Simulation summary

ZnO (P63mc) with Mo on 2.08% of the Zn sites (8.8×10²⁰ cm⁻³), periodic array of neutral dopants, at the undoped r2SCAN lattice, no spin-orbit coupling | r²SCAN (remark: not checked against measurements) | εF − εc for rigid undoped-host bands at matched electron concentration: 1.471 eV | Fermi-level DOS of the undoped crystal in the rigid-band approximation (RBA) at the same electron density n: 2.6e+21 per eV per cm³
c-Ge (Fd-3m) containing 1.4×10²¹ Te atoms per cm³ on lattice sites (3.12 at.%), periodic array of neutral dopants, at the undoped r2SCAN lattice, no spin-orbit coupling, conduction band edge taken at L | r²SCAN (remark: not checked against measurements) | εF − εc for rigid undoped-host bands at matched electron concentration: 0.675 eV | Fermi-level DOS of the undoped crystal in the rigid-band approximation (RBA) at the same electron density n: 1.1e+22 per eV per cm³
Bi-substituted SiGe (F-43m, 1.56% Bi occupancy on the Ge site, 3.7×10²⁰ cm⁻³), ordered alloy, periodic array of neutral dopants, at the undoped r2SCAN lattice, no spin-orbit coupling | HSE06 on r²SCAN geometries (remark: not checked against measurements) | penetration of the Fermi level into the conduction band of the impurity-free host with as many electrons in a uniform positive background: 0.156 eV
heavily Bi-doped Si₃Ge (P-4m2) with 0.694% substitution on the Si sublattice (2.5×10²⁰ cm⁻³), ordered alloy, periodic array of neutral dopants, site beside 2 Si and 2 Ge, at the undoped r2SCAN lattice, site symmetry mm2, no spin-orbit coupling | LAK on r²SCAN geometries (remark: not checked against measurements; another form is close in energy, and other methods may prefer it; the sampled k-points may miss some valleys) | Fermi level position with respect to the conduction band edge (EF − Ec): 0.217 eV
3C-SiC (space group F-43m) with 1.56% of the Si atoms replaced by As (7.6×10²⁰ cm⁻³), periodic array of neutral dopants, at the undoped r2SCAN lattice, no spin-orbit coupling | r²SCAN (remark: not checked against measurements) | penetration of the Fermi level into the conduction band of the impurity-free host with as many electrons in a uniform positive background: 0.422 eV
ZnO (space group P63mc) with 1.39% Ge occupancy of the Zn sites (5.9×10²⁰ Ge atoms per cm³), periodic array of neutral dopants, at the undoped r2SCAN lattice, no spin-orbit coupling | LAK on r²SCAN geometries (remark: not checked against measurements) | penetration of the Fermi level into the conduction band of the impurity-free host with as many electrons in a uniform positive background: 1.185 eV
SiC (polytype 4H, P63mc) with 3.8×10²⁰ cm⁻³ of As impurities at 0.781% occupancy of the C sublattice, periodic array of neutral dopants, site beside 4 Si (hexagonal), at the undoped r2SCAN lattice, site symmetry 3m, no spin-orbit coupling | TASK on r²SCAN geometries (remark: not checked against measurements; another form is close in energy, and other methods may prefer it) | Fermi level position with respect to the conduction band edge (EF − Ec): 0.184 eV
Sn-substituted InAs (F-43m, 3.7% Sn occupancy on the In site, 6.6×10²⁰ cm⁻³), periodic array of neutral dopants, at the undoped r2SCAN+rVV10 lattice, no spin-orbit coupling | TASK on r²SCAN geometries (remark: not checked against measurements; the band is ill-defined at some k-points; the Fermi level is uncertain; the sampled k-points may miss some valleys) | Fermi level position with respect to the conduction band edge (EF − Ec): 1.344 eV
3C-SiC crystal (F-43m) with 3.0×10²¹ phosphorus atoms per cubic centimeter incorporated on 6.25% of its carbon sites, periodic array of neutral dopants, at the undoped r2SCAN lattice, no spin-orbit coupling | LAK on r²SCAN geometries (remark: not checked against measurements; the Fermi level is uncertain) | Fermi level position with respect to the conduction band edge (EF − Ec): 0.836 eV
S-substituted GaAs (F-43m, 1.56% S occupancy on the As site, 3.4×10²⁰ cm⁻³), periodic array of neutral dopants, at the undoped r2SCAN lattice, no spin-orbit coupling | TASK on r²SCAN geometries (remark: not checked against measurements; the sampled k-points may miss some valleys) | penetration of the Fermi level into the conduction band of the impurity-free host with as many electrons in a uniform positive background: 0.538 eV
SnO₂ (tetragonal, P42/mnm) with 3.12% Cl occupancy of the O site (1.7×10²¹ cm⁻³), periodic array of neutral dopants, at the undoped r2SCAN lattice, site symmetry mm2, no spin-orbit coupling | LAK on r²SCAN geometries (remark: not checked against measurements; another form is close in energy, and other methods may prefer it) | εF − εc for rigid undoped-host bands at matched electron concentration: 1.537 eV | Fermi-level DOS of the undoped crystal in the rigid-band approximation (RBA) at the same electron density n: 2.3e+21 per eV per cm³
c-Ge (Fd-3m) at a substitutional Sb doping level of 2.0×10²⁰ cm⁻³ (atomic fraction 0.463%), periodic array of neutral dopants, at the undoped r2SCAN lattice, no spin-orbit coupling, conduction band edge taken at L | TASK on r²SCAN geometries (remark: not checked against measurements; the sampled k-points may miss some valleys) | Fermi level position with respect to the conduction band edge (EF − Ec): 0.199 eV
S-substituted InP (F-43m, 3.12% S occupancy on the P site, 6.1×10²⁰ cm⁻³), periodic array of neutral dopants, at the undoped r2SCAN+rVV10 lattice, no spin-orbit coupling | TASK on r²SCAN geometries (remark: not checked against measurements) | εF − εc for rigid undoped-host bands at matched electron concentration: 0.734 eV | Fermi-level DOS of the undoped crystal in the rigid-band approximation (RBA) at the same electron density n: 4e+21 per eV per cm³
Sn-substituted InP (F-43m, In-site dopant fraction 6.25%, dopant concentration 1.2×10²¹ cm⁻³), periodic array of neutral dopants, at the undoped r2SCAN+rVV10 lattice, no spin-orbit coupling | r²SCAN (remark: not checked against measurements) | εF − εc for rigid undoped-host bands at matched electron concentration: 1.031 eV | Fermi-level DOS of the undoped crystal in the rigid-band approximation (RBA) at the same electron density n: 7.6e+21 per eV per cm³
As-doped 4H-SiC (P6₃mc, 1.0×10²¹ cm⁻³, 2.08% of C sites substituted), periodic array of neutral dopants, site beside 4 Si (hexagonal), at the undoped r2SCAN lattice, site symmetry 3m, no spin-orbit coupling | LAK on r²SCAN geometries (remark: not checked against measurements; another form is close in energy, and other methods may prefer it) | εF − εc for rigid undoped-host bands at matched electron concentration: 0.324 eV | Fermi-level DOS of the undoped crystal in the rigid-band approximation (RBA) at the same electron density n: 6.7e+21 per eV per cm³
β-Ga2O3 (C2/m) with Cl on 2.78% of the O sites (1.6×10²¹ cm⁻³), periodic array of neutral dopants, site beside 3 Ga (1 of them tetrahedral), at the undoped r2SCAN lattice, site symmetry m, no spin-orbit coupling | HSE06 on r²SCAN geometries (remark: not checked against measurements) | Fermi level position with respect to the conduction band edge (EF − Ec): 1.427 eV